## AgMg2Ga [R3m]
PBEsol results
remark: without LO-TO splitting
highest-frequency Γ mode without LO–TO splitting: 257 cm⁻¹